| Compound | Symmetry | Case | Theory | Theoretical electronic band gap [eV] |
|---|---|---|---|---|
| HfNbCSe | P-6m2 | - | r²SCAN+rVV10 | 0.00 |
| PdPtNi2Ge2 | P4mm | 1 + 1 superlattice | LDA | 0.00 |